Task: estimate the r2SCAN result for the (11-20) surface of MgPbSnSe3 (space group P3m1) (10.3 Å film).
Answer: calculated band-gap energy 0.93 eV

Task: estimate the MACE-MPA-0 (machine-learned potential) result for CuBiO3 (space group P2_1/c).
Answer: frequency of the lowest Γ-point optical mode (negative values denote imaginary frequencies) 45.69 cm⁻¹

Task: estimate the r2SCAN result for the (001) Ru4Ir4Ni surface (space group I4/mmm) (5.6 Å film).
Answer: near-Fermi-level density of states (DOS, window half-width ≈ 0.2 eV) 1.242 states/eV per atom

Task: estimate the PBEsol result for ZrAuCu4 (space group F-43m).
Answer: atomic volume 13.6 Å³/atom

Q: What does r2SCAN give for Ba2Bi2O2Te3 (space group C2/m)?
A: The atomic volume is 30.8 Å³/atom.

Task: estimate the PBEsol result for a slab model of the (100) surface of FePt2Ni8 (about 12 Å thick (on the ordered crystal's own axes)).
Answer: near-Fermi-level density of states (DOS, window half-width ≈ 0.2 eV) 1.161 states/eV per atom, spin polarization near EF -63.26 % and highest spin magnetic moment among all atomic sites 2.825 μB

Q: What does WC give for a gold-for-mercury substitution in Ag2HgSiS4 (space group Pmn2_1) (1 in 4) (remark: doubtful: it includes the strain energy of another functional's geometry)?
A: The substitution energy is 1.66 eV.

Task: estimate the r2SCAN+D4 result for MgAu2Bi (space group P4/mmm) (remark: doubtful: it includes the strain energy of another functional's geometry).
Answer: ΔHf -0.26 eV atom⁻¹